compound & space group & functional & result \\
\hline
LiY3MgAs4 & R3m & r2SCAN+rVV10 & volumetric mass density 4.86 g/cm^3; energy relative to the most stable decomposition products 23 meV atom⁻¹; cohesive energy E$_c$ 4.68 eV per atom; density of states at the Fermi energy 0.08 per eV per atom \\
Sc2Sn3TeO12 & Cmm2 & r2SCAN meta-GGA & volumetric mass density 5.89 g/cm^3; energy relative to the most stable decomposition products 42 meV atom⁻¹; cohesive energy E$_c$ 5.25 eV per atom \\